Q: What does r2SCAN give for Zn at the Mo(110)/Si-terminated 3C-SiC(111) coincidence interface (one solute atom per 0.84 nm², with SiC strained 2.3% and 0.2% to fit a 6:5 surface-cell match at 19.5° rotation) (remark: not checked against measurements; an idealized interface, with no sites tried inside the SiC; includes a transfer of charge that parted faces wouldn't have)?
A: The solute segregation energy to the free SiC fracture surface relative to a substitutional site in bulk Mo (negative if bound) is -1.12 eV.

Q: What does r2SCAN give for Hf at the bcc-Mo Σ17 (530)[001] symmetric tilt grain boundary (solute concentration at the boundary of 1 atom/0.87 nm²) (remark: not checked against measurements)?
A: The free-surface segregation energy, ΔE_seg^FS, relative to substitutional solute in bulk Mo, for the lowest-energy site on either fracture surface (negative = segregation favored) is -0.81 eV.

Q: What does r2SCAN give for Sb at the Mo(110)/TiN(111) coincidence interface with Ti-terminated TiN (one solute atom per 0.98 nm², with TiN strained 0.2% and -2.7% to fit a 14:13 surface-cell match at 0.8° rotation) (remark: not checked against measurements; an idealized interface, with no sites tried inside the TiN)?
A: The solute segregation energy to the free Mo fracture surface relative to a substitutional site in bulk Mo (negative if bound) is -2.78 eV.